DFT results

AsGa2P (P-4m2), at the lattice parameters of In2PAs
functional: PET-OMAD-S (machine-learned potential)
incompressibility: 23 GPa

MoTe4V (P-6m2)
functional: r²SCAN
net magnetic moment μ: 0.2 μB/atom